Simulation summary

According to r²SCAN+rVV10, the band of the Si-O stretch of OH bonded to Si (mixed with the motion of the slab's own bonds; bend of OH bonded to Si; the higher in wavenumber of 2 such; 6 modes per cell) at the reacting site after the step Zr-O-H* + HfCl4 → Zr-O-HfCl3* + HCl (earlier: ZrCl4 binds at O-H and loses Cl as HCl, then H2O replaces the grafted group's Cl with OH, releasing HCl (three times)) on Q³ α-cristobalite SiO₂(101) surface (4.9 SiOH nm⁻²) (1.6 nm² cell) (remark: such values missed their lab check in r2SCAN+rVV10; the product may have lower forms) has an ω_harm (intensity-weighted mean) of 969 cm^-1 and a harmonic band position after H → D exchange of 944 cm^-1.